DFT results

crystal	symmetry	method	result
Ac2UO6	#71	r2SCAN	hole effective mass along the b axis 1.5 m0; hole eff. mass (a direction) 1.9 m0; effective mass of holes in the c direction 15 m0
Hf2NbN3	C2/m	r2SCAN	partial DOS of Hf 5d states at EF per eV and Hf atom 0.35; partial DOS of Nb 4d states at EF per eV and Nb atom 0.83; partial DOS of N 2p states at EF per eV and N atom 0.11
Hf2ZrNiPd3As4	#6	r2SCAN	shear modulus 58.0 GPa; Young's modulus E 152 GPa; Poisson's ratio 0.31; density 9.65 g/cm³; modulus of hydrostatic compression 136 GPa; elastic anisotropy index Aᵁ 0.19
SrLaMnO4	#63	r2SCAN+U	density of states at the Fermi level 0.14 per eV per atom
Zr3IrPdAuZn3	#174	r2SCAN	interband part of Im ε(ω) at a photon energy of 0.5 eV 112; interband part of Im ε(ω) at a photon energy of 0.75 eV 50; interband part of Im ε(ω) at a photon energy of 1 eV 28; interband part of Im ε(ω) at a photon energy of 1.25 eV 23; interband part of Im ε(ω) at a photon energy of 1.5 eV 24; interband part of Im ε(ω) at a photon energy of 2 eV 25
Nb5Si2As	#140	r2SCAN	unscreened intraband plasma energy 4.55 eV; smallest eigenvalue of the unscreened plasma frequency tensor 4.41 eV; lowest-energy plasmon 20.45 eV; quasi-static Q_LSPR (−ε1/ε2) at 633 nm 0.03; αs (opaque sample) 40 %; visible light transmittance of a 10 nm film 26 %
Ti2Pd6Cu	#69	r2SCAN	E_form -0.51 eV atom⁻¹
Sc2Mn3Si4	#14	r2SCAN	average Bader charge of Sc 1.48 e; average Bader charge of Mn 0.29 e; average Bader charge of Si -0.96 e